| Formula | Functional | Result |
|---|---|---|
| Zr adatom on Al(111) | r2SCAN+rVV10 | distance to the nearest Al atom (at its lowest site) 2.47 Å; height above the clean surface's outermost atom (at its lowest site) 1.74 Å; magnitude of its Hirshfeld spin moment (at its lowest site) 0.00 μB |
| F/RuAl(110) (single adatom, bare surface) | rev-vdW-DF2 | distance to the nearest Al atom (at the easiest hop's saddle) 1.80 Å; height above the clean surface's outermost atom (at the easiest hop's saddle) 1.54 Å; Bader charge (at the easiest hop's saddle) -0.87 e; magnitude of its Hirshfeld spin moment (at the easiest hop's saddle) 0.00 μB |